DFT results

1. NiAl4Ga (space group P4/mmm, No. 123), on the lattice of NiAl4Si: DFT (r2SCAN) lowest optical phonon at the zone centre (negative if imaginary) 156.8 cm⁻¹